DFT results

Crystal & Case & Theory & Remark & A_iso(¹³⁹La) [MHz] & b(¹³⁹La) (A∥ = a_iso + 2b) [MHz] \\
\hline
hexagonal La2O3 & vacancy–Al complex (VO–AlLa), charge -2, spin 1, on the O site with 4 La at a mean 2.39 Å, about C1 symmetry, nucleus: La with 6 O at 2.38 to 2.84 Å, with the most spin & PBEsol on HSE06 geometries & hardly checked against measurements for such a metal; the ground state is unsure; probably depends on the cell's size; the orbital term is left out, and may be large; the isotropic part lacks core polarization & 38.5 & 6.63 \\